AlN(101̄0) surface with each top-layer Al capped by one NH₂ and each top-layer N by one H, band of the C-H stretch of CH2 bonded to C and N (the highest in wavenumber of 3 such; one mode per cell) at the reacting site after the step N-H* + Hf(NEtMe)4 → N-Hf(NEtMe)3* + HNEtMe, 0.9 nm² cell by r2SCAN+rVV10 (remark: noisy force constants; the product may have lower forms) -> Cartesian force constant between the bond's two atoms (along the bond) 27.8 eV/Å²